Simulation summary

Calculations on the BaInSb (001) surface (Pnma, No. 62) with r2SCAN+rVV10 yield a surface energy of 0.60 J/m².

With r2SCAN+rVV10, we obtain for the (11-1) surface of PSe2 (P21) a surface energy of 0.21 J/m².